Simulation summary

We ran r2SCAN+rVV10 on C14H9Fe2O7PS2 (P-1) and found that its mean atomic volume is 12.2 A^3/atom.

We ran r2SCAN+rVV10 on cubic Cs₂YGaI₆ (#225) and found that its cesium 5p occupation number per atom is 6.0, its Cs 5p-band center vs. VBM (occupied states) is -8.31 eV, its yttrium 4d occupation number per atom is 1.8, its gallium 4s occupation number per atom is 1.9, its Ga 4s-band center vs. VBM (occupied states) is -3.30 eV and its gallium 4p occupation number per atom is 1.2.

When monoclinic Y₈CoZn₂ (#12) is calculated with r2SCAN meta-GGA, the net spin moment is 0.00 μ_B/atom.

When monoclinic Ba₆P₂NS (#14) is calculated with r2SCAN+rVV10, the mean atomic volume is 33.2 A^3/atom.

When rhombohedral PdO₂ (#166) is calculated with r2SCAN+rVV10, the hole eff. mass (ab plane) is 3.4 m_0 and the m*_h,∥c is 12 m_0.

When cubic LiIrPbH₆ (#216) is calculated with HSE06 hybrid DFT, the theoretical E_g^dir is 2.80 eV, the theoretical E_g (with SOC) is 2.76 eV and the theoretical SOC-corrected minimum direct gap is 2.76 eV.

We ran r2SCAN+rVV10 on monoclinic Sr₃Au₄As₂ (#12) and found that its plasma frequency is 3.55 eV, its root mean square (RMS) electron velocity on the Fermi surface is 7.97 ×10⁵ m/s, its ρ_0 × λ is 32.0 ×10⁻¹⁶ Ω m², its minimum plasma energy ħω_p is 0.63 eV, its maximum plasma energy ħω_p is 4.48 eV and its best-axis ρλ is 19.8 ×10⁻¹⁶ Ω m².

When cubic Sr₃Rh₄Si₄ (#217) is calculated with r2SCAN meta-GGA, the minimum Rh–Si interatomic distance is 2.36 Å and the minimum Sr–Si interatomic distance is 3.09 Å.

When Sr2InRhO6 (Fm-3m) is calculated with HSE06 hybrid DFT, the theoretical electronic band gap is 1.22 eV.

We ran r2SCAN+U+rVV10 shifted to the HSE06 gap on KTl3Co2Cl8 (P-3m1) and found that its absorption threshold for vertical transitions at α = 1 μm⁻¹ is 4.55 eV, its theoretical absorption onset relative to the band gap is 0.07 eV, its absorption threshold for vertical transitions at α = 10 μm⁻¹ is 4.89 eV, its direct contribution to the absorption coefficient at 589 nm is 0.00 per μm and its maximum theoretical PV efficiency for a 0.5-micrometer-thick absorber (direct absorption only) is 0.0 %.

When C18H22N4O6 (P-1) is calculated with r2SCAN+rVV10 shifted to the HSE06 gap, the RI (long-wavelength limit) is 1.69, the optical permittivity ε_opt is 2.87, the refractive index at a wavelength of 589 nm is 1.72, the long-wavelength birefringence is 0.326, the birefringence at 589 nm is 0.356 and the ν_d is 33.

We ran r2SCAN+U on cubic Cu₃ZnCr₄O₁₂ (#204) and found that its copper electric field gradient (V_zz) is -10.9 ×10²¹ V/m², its EFG asymmetry parameter η at the Cu site is 0.25, its modulus of the copper nuclear quadrupole coupling e²Qq/h is 57.8 MHz, its highest pure quadrupole resonance frequency of copper is 29.2 MHz, its zinc electric field gradient (V_zz) is 0.00 ×10²¹ V/m² and its chromium electric field gradient (V_zz) is 0.07 ×10²¹ V/m².

When tetragonal La₂YSi₂ (#127) is calculated with r2SCAN meta-GGA, the worst-axis resistivity scaling figure of merit ρ_0 × λ is 80.8 ×10⁻¹⁶ Ω m² and the degree of transport spin polarisation is 55 %.

We ran r2SCAN meta-GGA on Ba3MgTe2O9 (P-3m1) and found that its Bader volume averaged over Ba sites is 22.1 Å^3, its Bader volume averaged over Mg sites is 4.9 Å^3, its Bader volume averaged over Te sites is 10.7 Å^3 and its Bader volume averaged over O sites is 13.6 Å^3.

When rhombohedral Mg₄Pt₂Ag (#166) is calculated with r2SCAN meta-GGA, the D(E_F) with spin-orbit interaction is 0.32 per eV per atom.

When Ti3ZnO (Cmcm) is calculated with r2SCAN meta-GGA, the spectral reflectance R(λ) at 450 nm is 51 %, the spectral reflectance R(λ) at 550 nm is 54 %, the spectral reflectance R(λ) at 633 nm is 54 % and the spectral reflectance R(λ) at 650 nm is 54 %.